Calculated properties

Q: What does rev-vdW-DF2 give for CH3C(CH3)O adsorbed on the Cu(111) surface?
A: The ΔZPE of adsorption is 0.02 eV, the total net Bader charge summed over the adsorbate atoms is -0.01 e, the ΔΦ upon adsorption (1 adsorbate per 0.9 nm²) is -1.49 eV and the wavenumber of the stiffest harmonic adsorbate mode is 3062 1/cm.

Q: What does rev-vdW-DF2 give for Al(CH3CH(CH2)CH3)2(N(CH3)2) adsorbed on Al-terminated Al3Ti(110)?
A: The ΔZPE of adsorption is 0.01 eV, the total net Bader charge summed over the adsorbate atoms is -0.57 e, the ΔΦ upon adsorption (1 adsorbate per 1.87 nm²) is -0.27 eV and the wavenumber of the stiffest harmonic adsorbate mode is 3001 1/cm.

Task: estimate the rev-vdW-DF2 result for SiI3CH3 adsorbed on Mo/Si-terminated tetragonal MoSi2(110).
Answer: ΔZPE of adsorption 0 eV, total net Bader charge summed over the adsorbate atoms -0.58 e, ΔΦ upon adsorption (1 adsorbate per 1.25 nm²) -0.06 eV and wavenumber of the stiffest harmonic adsorbate mode 3028 1/cm

Q: What does rev-vdW-DF2 give for MoOI4 adsorbed on the Mo(321) surface (remark: some starts fell apart, so it may be short-lived)?
A: The ΔZPE of adsorption is 0.01 eV, the total net Bader charge summed over the adsorbate atoms is -1.92 e, the ΔΦ upon adsorption (1 adsorbate per 1.11 nm²) is 0.38 eV and the wavenumber of the stiffest harmonic adsorbate mode is 490 1/cm.

Q: What does rev-vdW-DF2 give for Ir(EtCp)(chd) adsorbed on Ir(111) (chd: 1,3-cyclohexadiene)?
A: The ΔZPE of adsorption is -0.06 eV, the total net Bader charge summed over the adsorbate atoms is 0.43 e, the ΔΦ upon adsorption (1 adsorbate per 1.61 nm²) is -1.83 eV and the wavenumber of the stiffest harmonic adsorbate mode is 3161 1/cm.

Q: What does rev-vdW-DF2 give for SiH2I2 adsorbed on Co/Si-terminated CoSi2(110)?
A: The ΔZPE of adsorption is 0.01 eV, the total net Bader charge summed over the adsorbate atoms is 0.16 e, the ΔΦ upon adsorption (1 adsorbate per 1.21 nm²) is -0.90 eV and the wavenumber of the stiffest harmonic adsorbate mode is 2197 1/cm.

Task: estimate the rev-vdW-DF2 result for CH4* on Al-terminated RuAl(100).
Answer: ΔZPE of adsorption 0.02 eV, total net Bader charge summed over the adsorbate atoms -0.03 e, ΔΦ upon adsorption (1 adsorbate per 1.07 nm²) -0.05 eV and wavenumber of the stiffest harmonic adsorbate mode 3056 1/cm

Task: estimate the rev-vdW-DF2 result for SiO* on Al-terminated Al3Ta(110).
Answer: ΔZPE of adsorption 0.03 eV, total net Bader charge summed over the adsorbate atoms -1.87 e, ΔΦ upon adsorption (1 adsorbate per 1.4 nm²) 0.17 eV and wavenumber of the stiffest harmonic adsorbate mode 519 1/cm

Q: What does rev-vdW-DF2 give for SiI3N(CH3)2* on Si-terminated NbSi2(10-12)?
A: The ΔZPE of adsorption is 0.02 eV, the total net Bader charge summed over the adsorbate atoms is -0.12 e, the ΔΦ upon adsorption (1 adsorbate per 1.53 nm²) is -0.72 eV and the wavenumber of the stiffest harmonic adsorbate mode is 3034 1/cm.

Task: estimate the rev-vdW-DF2 result for WOF3 adsorbed on Si-terminated t-WSi2(112) (remark: some starts fell apart, so it may be short-lived).
Answer: ΔZPE of adsorption 0.04 eV, total net Bader charge summed over the adsorbate atoms -1.43 e, ΔΦ upon adsorption (1 adsorbate per 1.24 nm²) 0.11 eV and wavenumber of the stiffest harmonic adsorbate mode 692 1/cm

Task: estimate the rev-vdW-DF2 result for SiCl2 adsorbed on Si-terminated Mo3Si(110).
Answer: ΔZPE of adsorption 0.04 eV, total net Bader charge summed over the adsorbate atoms -0.29 e, ΔΦ upon adsorption (1 adsorbate per 1.35 nm²) 0.23 eV and wavenumber of the stiffest harmonic adsorbate mode 533 1/cm

Task: estimate the rev-vdW-DF2 result for SiI3N(C(CH3)(NCH(CH3)2))(CH(CH3)2) adsorbed at the NiSi(111) facet with mixed nickel and silicon termination (remark: a lower, chelated state may have been missed).
Answer: ΔZPE of adsorption -0.01 eV, total net Bader charge summed over the adsorbate atoms -0.19 e, ΔΦ upon adsorption (1 adsorbate per 1.54 nm²) -0.96 eV and wavenumber of the stiffest harmonic adsorbate mode 3051 1/cm